crystal, symmetry, theory, calculated band gap [eV]
AgCuAlGaTe4, I-4, PBE0, 1.6